hydroxylated α-Al2O3(0001), with 15.3 bridging OH per nm², reaction O-H* + Ti(C5Me5)(OMe)3 → O-Ti(C5Me5)(OMe)2* + MeOH (first ligand exchange), 1.37 nm² cell
functional: r²SCAN+rVV10
remark: so low a frequency is only rough
lower bound on the transition state's imaginary frequency: 71 cm-1

loss of H from Si2H6* giving SiH3SiH2* + H* on Si-terminated MnP-type RhSi(011), axes b < a < c, pre-dosed with 12.6 Si per nm², simulation cell of 1.58 nm² in the surface plane
functional: RPBE//rev-vdW-DF2
remark: the search may have missed a lower arrangement of the layer; the clean surface was searched harder than the layer; it binds differently on the clean surface
energy of the transition state less that on the clean surface, both relative to the gas: 0.48 eV

solid Mn(C5H4tBu)2, molecular crystal, space group P21/c, 2 formula units per primitive cell
functional: PBE0-D4//rev-vdW-DF2
remark: the same calculation in rev-vdW-DF2 missed its lab check on differences between like compounds
sublimation enthalpy at 298 K: 87.9 kJ/mol

amorphous Ga2O3, Ga atom (bonded to 4 O; 3.88 Å from the defect) at interstitial H (charge -1; as a hydroxyl; nearest metals Ga at 2.4 Å, Ga at 2.5 Å, Ga at 2.7 Å, Ga at 2.9 Å and Ga at 3.2 Å)
functional: HSE06 on r²SCAN geometries
remark: such values missed their lab check; a learned potential made the glass; metals trap two of the electrons; includes a lasting rearrangement of the glass
quadrupole coupling C_Q of ⁷¹Ga: 15.9 MHz

second reaction intermediate of Si-O bond breaking in the wet etching of SiO2 by aqueous OH⁻ (cluster model SiF3-OSi(OH)3), 4 further explicit waters, etchant at 1 mol/L, associative path; at this point: adduct
functional: ωB97M-V/SMD//B3LYP-D4
Si-O Wiberg bond order (bond to the leaving group): 0.68
intrinsic atomic orbital charge on the central Si: 2.00 e
intrinsic atomic orbital charge on the leaving O: -1.03 e

wurtzite-type Zn0.67Mg0.33O(0001) capacitor with Ta-terminated TaC(111) electrodes at zero bias, 8 cation planes across the film, ordered cation sublattice with zigzag chains of the minority species, film's in-plane lattice imposed on NaCl-type TaC, no domain walls
functional: RPBE on r²SCAN+rVV10 geometries
remark: not checked against measurements; an interface reacted; a band edge is near the Fermi level in r2SCAN+rVV10, so carriers may spill into the film
out-of-plane electric field in the film (negative if it opposes the polarization): -1.4 MV/cm

gallium zinc oxide (amorphous, 2 Ga per 1 Zn), H atom (neighbours Zn at 1.63 Å (which has 3 O), Ga at 1.79 Å (4 O); nearest O at 2.39 and 2.60 Å) at an O vacancy holding one H (charge +1; as H on metal; the missing O was bonded to 2 Ga and 2 Zn; nearest metals Zn at 1.9 Å, Ga at 1.9 Å, Zn at 2.4 Å, Ga at 2.4 Å and Zn at 3.4 Å)
functional: LAK on r²SCAN geometries
remark: such values missed their lab check, which had only other elements; a learned potential made the glass
quadrupole coupling C_Q of ²H: 0.073 MHz
field-gradient asymmetry η: 0.31

Al(C2H5)3 on Al-terminated Al3Ta(110) with 2.9 preadsorbed N(CH3)2 per nm², simulation cell of 1.4 nm² in the surface plane
functional: optB88-vdW//rev-vdW-DF2
remark: the same calculation in rev-vdW-DF2 missed its lab check on clean surfaces; it may split as it lands
adsorption energy (negative if bound): -0.85 eV

Sb_Hf in free-standing monolayer 1T-HfS2
functional: r²SCAN+rVV10
remark: such values missed their lab check
transition level above valence band (+1/0): 0.45 eV
transition level below conduction band (+1/0): 1.18 eV
transition level relative to the vacuum level (+1/0): -6.26 eV
transition level above valence band (0/-1): 0.73 eV
transition level below conduction band (0/-1): 0.90 eV
transition level relative to the vacuum level (0/-1): -5.98 eV

calcium and hafnium co-doped AlN, hexagonal BN-like polymorph with planarity enforced, 16.7% and 16.7% of cation sites respectively, in-plane lattice fixed to that of wurtzite (0001) at -1% biaxial strain, one Al32Ca8Hf8N48 special quasirandom structure
functional: HSE06 on r²SCAN+rVV10 geometries
remark: not checked against measurements
highest filled level relative to the wurtzite film's (aligned at the anions): 0.28 eV
lowest empty level relative to the wurtzite film's (aligned at the anions): -0.27 eV

thermal ALD of CuAl2 on Al/Cu-terminated θ-CuAl2(101) from Cu(hfac)(cod), then AlH3(N(CH3)3), doses: 10 Pa for 2 s then 100 Pa for 10 s, with 5 s purges, cod: 1,5-cyclooctadiene, hfac: hexafluoroacetylacetonate
functional: a mean-field microkinetic model on RPBE//rev-vdW-DF2 (worse than guessing on published processes)
remark: this model missed its lab check; the precursor already loosens a ligand as it lands; the model has no sink for the precursor's carbon, so any that stays limits growth; some by-products' volatility is assumed; saturation is unsure, as dense layers rebuild the surface; the cycles deposit an excess of the co-reactant's metal, with solid AlF3 favoured; the co-reactant alone keeps depositing its own metal
net Al growth per cycle (100 °C): 77 atoms/nm²
net Cu growth per cycle (100 °C): 0.043 atoms/nm²

monoclinic (P21/c) Hf0.5Zr0.5O2 with Sr on 3.12% of the cation sites and Ta on 6.25% of the cation sites, stress-free, one quasi-random Zr15Hf14Ta2SrO64 cell
functional: r²SCAN+rVV10
remark: not checked against measurements
Hill bulk modulus: 172 GPa
Hill shear modulus: 96 GPa

nitrogen on the oxygen site near the interface of a-Al2O3 on a-In3GaZn2O8, layer: amorphous In3GaZn2O8, distance from interface 1: 2.4 Å, bonded atoms: 2 Ga + 1 Zn
functional: HSE
remark: one site in one model; a metastable level; the glass itself may hold the carrier; includes a wider rearrangement of the stack; not converged with the cell's size; its depth differs with its charge; this method missed its lab check
transition level above valence band of amorphous In3GaZn2O8 (+5/+4): 2.03 eV
transition level below conduction band of amorphous In3GaZn2O8 (+5/+4): 0.23 eV
transition level above valence band of amorphous Al2O3 (+5/+4): 1.88 eV
transition level below conduction band of amorphous Al2O3 (+5/+4): 3.56 eV

clean GaN(11-20), reaction Zn(C2H5)2(g) → ZnC2H5* + C2H5* (dissociative adsorption; ZnC2H5 goes to the N atom and C2H5 to the Ga atom) at two bonded surface atoms (bare Ga and bare N), 1.14 nm² cell
functional: r²SCAN+rVV10
remark: charges from the smooth valence density
total Bader charge of the atoms that came from the gas (with the products adsorbed): 0.16 e

monoclinic (P21/c) Hf0.5Zr0.5O2 with Gd on 12.5% of the cation sites and compensating vacancies on 3.12% of the O sites, clamped to the polar phase's (001) plane at +2% biaxial strain, in its own lowest orientation, one quasi-random Hf14Zr14Gd4O62 cell
functional: r²SCAN+rVV10
remark: not checked against measurements
energy relative to the polar Pca21 film: -40.9 meV per formula unit

indium gallium oxide (amorphous, 2 In per 1 Ga), O atom (bonded to 3 In and 1 Ga; 3.17 Å from the defect) at an O vacancy (charge 0; the missing O was bonded to 2 In and 1 Ga; nearest metals In at 1.6 Å, Ga at 1.7 Å, In at 2.6 Å, In at 3.3 Å and In at 3.6 Å)
functional: r²SCAN
remark: not checked against measurements; a learned potential made the glass; with the core hole its sign may differ
initial-state O 1s binding-energy shift (relative to its element's mean in the defect-free film): 0.00 eV
initial-state O 1s binding-energy shift (relative to the same atom without the defect): -0.17 eV

HfO2(-111) (monoclinic, hydroxylated, 2.3 terminal OH + 2.3 bridging OH + 2.3 H2O per nm²), O atom (bonded to H and C; accepting an H bond from O, donating 2 H bonds to O) of intact adsorbed acetylacetone (enol), at a coverage of 0.76/nm²
functional: r²SCAN ΔSCF on r²SCAN+rVV10 geometries
remark: not checked against measurements; at best metastable, as a reacted form is lower
core-level O 1s binding-energy shift (relative to O bonded to H and C in gaseous Hacac): 0.49 eV
initial-state part of the O 1s shift (relative to O bonded to H and C in gaseous Hacac): 1.59 eV
final-state (screening) part of the O 1s shift (relative to O bonded to H and C in gaseous Hacac): -1.10 eV

AlN (aluminum nitride), C–C complex (C_{N}–C_{N}), charge -1, spin 1/2, about Cs symmetry, nucleus: Al with 3 N at 1.90 to 1.91 Å and 1 C at 1.96 Å, 4.71 Å from the atom with the most spin
functional: PBEsol on HSE06 geometries
remark: the isotropic part lacks core polarization
isotropic ²⁷Al hyperfine coupling a: 61.9 MHz
axial ²⁷Al hyperfine coupling b (A∥ = a + 2b): 9.75 MHz

a-GeSe, one N2 molecule, static structure, most stable location in one simulation box, center-to-nearest-atom distance in undisturbed glass: 2.22 Å, shortest contact: N···Ge 2.95 Å
functional: r²SCAN+rVV10
remark: a learned potential made the glass; bonds of the glass change
Bader charge of the molecule: -0.11 e
bond length in the molecule: 1.116 Å
largest displacement of an atom of the glass: 1.04 Å
strain energy of the glass: 0.32 eV
strain energy that stays once the gas is removed: 0.09 eV

indium zinc oxide (amorphous, 1 In per 2 Zn), O atom (bonded to 1 In and 2 Zn at 1.92 to 2.05 Å), pristine, quenched model 4
functional: HSE06 on r²SCAN geometries
remark: such values missed their lab check; a learned potential made the glass
quadrupole coupling C_Q of ¹⁷O: 5.49 MHz

F diffusion along the coincidence interface of Rh(111) with two sheets of graphene, surface cell ratio 13:16, relative rotation 13.9°, residual graphene strain -1.6% / -1.6%
functional: RPBE+D4
remark: the same calculation in r2SCAN missed its lab check; an idealized interface; its electronic state is unsure; its dispersion energy is unsure
segregation energy from its most stable site in bulk Rh (negative if bound): -3.43 eV

reactant complex of the gas-phase oxygen transfer Ir(Me-amd)(CO) + N2O → IrO(Me-amd)(CO) + N2, singlet; Me-amd: N,N'-dimethylacetamidinate
functional: ωB97X-D3(BJ)
N-O distance (bond that the reaction breaks): 1.19 Å
N-O Mayer bond order (bond that the reaction breaks): 1.82
Ir-O distance (bond that the reaction forms): 4.28 Å
Ir-O Mayer bond order (bond that the reaction forms): 0.05

cleavage of the Ga–Sb bond by HBr in water for the GaCl2(H2O)-SbH2 cluster model of GaSb, 1 M pre-complexed etchant, +3 explicit H2O, new metal-ligand bond forms first
functional: r²SCAN-D4/SMD//B3LYP-D4
remark: this method missed its lab check; in ωB97M-V/SMD it lies below a neighboring minimum, so is no barrier from that side; the vibrations don't confirm a saddle; includes the metal's uptake of water; the metal may hold too few waters
Gibbs energy of the third transition state relative to the separated reactants (Ga-Sb breaks, 25 °C): 46.2 kJ/mol

HF-induced splitting of GeH(SiH3)(OH)-SiH3 (SiGe model cluster) at its Ge–Si bond with H3O⁺ as co-reactant under aqueous conditions, 3 more waters included explicitly, 1 mol dm⁻³ etchant with its components already associated, proceeds directly with no adduct
functional: ωB97M-V/SMD//B3LYP-D4
remark: this method missed its lab check
Gibbs energy of the reactant complex relative to the separated reactants (25 °C): 10.0 kJ/mol
Gibbs energy of the transition state relative to the separated reactants (Ge-F forms, Ge-Si breaks and 3 H transfers, 25 °C): 152.8 kJ/mol
Gibbs energy of the product complex relative to the separated reactants (25 °C): -16.1 kJ/mol